First-principles data

[PBE0] Mg5S4Se (No. 119), P_S (site 2 of 2), 25% P doping (remark: doubtful): total magnetic moment per cell = 0.333 μ_B, largest atomic spin magnetic moment = 0.164 μ_B
[PBE+D3(BJ)] LiAuI4 (No. 14), 2D form, 1L: mean nearest-neighbor separation = 2.697 Å, height difference Δz between the highest and lowest atoms = 3.653 Å, lattice constant a = 4.267 Å, cell length b = 7.040 Å
[HSE06@PBE] (1 0 0)-oriented ZrO2 surface (No. 137), film 3.6 angstroms in thickness: ionisation energy = 7.30 eV
[PBE+D3(BJ)] InGa3Se2S2 (No. 156), Pb_Ga (next to 1 In and 3 Se), 1 out of 12: lattice constant a = 3.795 Å, lattice constant c = 15.92 Å, average distance from the dopant site to its 4 nearest neighbors = 2.805 Å, volumetric strain based on volume per atom = 2.587 %
[GGA-PBE] MnP-type NiSi (Pnma), (001) surface, 8.4 Å film: density of states within about 0.2 eV of the Fermi energy = 0.523 states/eV per atom
[DFT-LDA] TeSe (P2), neutral Cu interstitial, 24-atom cell, Se-rich (remark: doubtful: it includes the strain energy of another functional's geometry): ΔEf = 0.40 eV
[WC] (1 1 0)-oriented fct FePt surface, film 5.7 angstroms in thickness: density of states within about 0.2 eV of the Fermi energy = 0.960 states/eV per atom, largest atomic spin magnetic moment = 3.198 μ_B
[SevenNet-l3i5 (machine-learned potential)] In3AlN4 (No. 8): volume per atom = 14.6 Å³/atom